r2SCAN+D3(BJ) run on ScSeF (space group C2/m, #12) finished: m_e* = 0.99 m_e